Calculated properties

Task: estimate the BEEF-vdW result for the (100) surface of Bi₃Sb₂Te₂ (C2/m) (thickness t = 14.4 Å).
Answer: work function 4.18 eV

Task: estimate the HSE06 result for a neutral As-on-In antisite (site 3 of 4) in In4Al3AsSb6 (P1) (28-atom cell, from the pure elements) (remark: doubtful: it includes the strain energy of another functional's geometry).
Answer: defect formation energy 1.71 eV

Q: What does r²SCAN give for the (100) surface of Sc₃PdO (I4/mcm) (thickness t = 6.0 Å)?
A: The surface energy is 1.44 J/m2.

Q: What does HSE06 give for BeCu₂Br₄ (I4̄2m)?
A: The lattice constant a is 5.784 Å, the lattice constant c is 10.38 Å, the density is 4.356 g/cm³, the mean distance to the nearest neighbour is 2.274 Å and the shortest distance between two atoms is 2.190 Å.

Q: What does HSE06 give for the (100) surface of NiHfAs₂ (P4/nmm) (thickness t = 9.5 Å)?
A: The work function is 4.49 eV.

Q: What does OFR2 give for TiNb3C2As2 (P3m1)?
A: The theoretical band gap is 0.00 eV.

Q: What does r²SCAN give for Na substituting for Mg in wolframite-type MgWO4 (P2/c) (1 in 4)?
A: The substitution energy is 4.66 eV.

Task: estimate the MACE-MPA-0 (machine-learned potential) result for a neutral Al antisite on the Y site in YGa₂AlN₄ (Pmm2) (32-atom cell, μi = μi(pure element)).
Answer: defect formation energy -0.15 eV